Calculated properties

Crystal  Symmetry  Functional  Remark  B/G ratio  Longitudinal wave velocity [km/s]  Shear-wave speed c_s [km/s]  Debye sound velocity v_D [km/s]  Debye temperature [K]  Minimum lattice contribution to the thermal conductivity [W/m-K]
Ti3CS  Cmcm, #63  r²SCAN  metallic, and in good metals electrons carry most of the heat  1.59  8.13  4.75  5.27  669  1.8
Pd5Au4Zn  P4/mmm, #123  r²SCAN  metallic, and in good metals electrons carry most of the heat  4.32  3.86  1.62  1.83  218  0.63